Computed values

At the transition-state theory on rev-vdW-DF2//r2SCAN+rVV10 level, tetrakis(dimethylamido)hafnium adsorbed on a full inhibitor layer of pivalic acid (bound by tBuCOOH + NH2* → C5H9O2* + NH3; 3.4 per nm²) on amorphous Si3N4, surface groups: 4.3 NH2/nm² + 4.3 NH/nm² (A = 1.16 nm², P = 10 Pa) (remark: not checked against measurements; one patch of a glass that a learned potential made; the slab has a lower form; with estimated vibrations) shows a log10 of the equilibrium site occupancy (fraction of sites) by the intact molecule at 250 °C, neglecting reactions of -10.5.
At the r2SCAN+rVV10 on rescaled rev-vdW-DF2 geometries level, a single C-for-Rh substitution 4.3 Å under the mixed Al–Rh termination of RhAl(110) (C moves off-site on relaxation) (remark: the same calculation in rev-vdW-DF2 missed its lab check on pure metals) shows a substitution energy E_subst with CH4 gas minus 2 H2 as the C source and solid Rh as the Rh sink of 7.19 eV.
According to r2SCAN ΔSCF, a Ga atom (neighbours O at 1.81, 1.85 and 1.86 Å; H at 1.58 Å; nearest metal Ga at 2.98 Å; 1.58 Å from the defect) at an O vacancy holding one H (charge -1; as H on metal; the missing O was bonded to 2 In and 1 Ga; nearest metals Ga at 1.7 Å, In at 2.3 Å, In at 2.4 Å, Ga at 3.1 Å and In at 3.2 Å) in amorphous In-Ga oxide (In:Ga = 1:1) (remark: not checked against measurements; a learned potential made the glass; metals trap two of the electrons, and in HSE06 such forms are almost never as stable as charge +1; without the cell's charged background, about 0.2 eV higher per unit of positive charge) has a ΔBE(Ga 2p) relative to the Ga mean in the defect-free film of 0.04 eV.
According to r2SCAN + T-matrix and Boltzmann transport, Si on Ga's site in wurtzite GaN (space group P63mc) (charge +1, no free-carrier scattering, 1e20 defects/cm³, averaged over directions) (remark: this method missed its lab check on dopants that give free carriers) has a lattice thermal conductivity at room temperature with defect scattering from the mass difference only of 177 W/mK.